First-principles data

crystal & case & theory & remark & result \\
\hline
interstitial H in amorphous In-Sn-Zn oxide (In:Sn:Zn = 1:1:1) & 150-atom sample no. 2, Fermi level at the conduction band minimum, against ½H2 & HSE06 & a learned potential made the glass; not checked against measurements & formation energy at the most stable site in charge state +1 -1.63 eV; formation energy of the charge -1 defect at its most stable site, with only hydrides counted in the -1 state 0.87 eV \\
interstitial H in amorphous SnO2 & 156-atom sample no. 4, Fermi level at the conduction band minimum, against ½H2 & DD-PBE0 & a learned potential made the glass; not checked against measurements; includes a lasting rearrangement of the glass & formation energy of the charge -1 defect at its most stable site as an OH group with two electrons trapped alongside -1.19 eV \\